* Ag1 Cu1 Zn2 [No. 74]: r2SCAN (remark: doubtful: the cell and its end members may not have kept one structure) E_mix (ref. ZnAg and ZnCu, both Fd-3m) 36.25 meV/atom